| crystal | symmetry | system | theory | electronic density of states near the Fermi level (within about 0.4 eV) [states/eV per atom] |
|---|---|---|---|---|
| ordered Sn0.4Si0.1Ge0.5 | Cm, monoclinic | neutral Sn vacancy (V_Sn) (site 3 of 4), 30-atom host supercell | PBEsol | 0.243 |
| WAu5Pd2 | Fmmm | - | PBEsol | 0.674 |
| Co2Al5 | P63/mmc | V substituting for Al (next to 6 Al and 6 Co), 1 in 20 | TM | 0.348 |
| Ba2Au4AgZn3 | C222 | K substituting for Ba, 1 in 6 | PBEsol | 0.396 |